First-principles data

r2SCAN meta-GGA run on chalcopyrite CuInSe₂, As substituting for In, 25% As-doped finished: lattice parameter a = 5.817 angstrom, cell length c = 11.60 angstrom, mean dopant-site bond length (CN = 4) = 2.637 angstrom, relative change in mean atomic volume = -0.107 %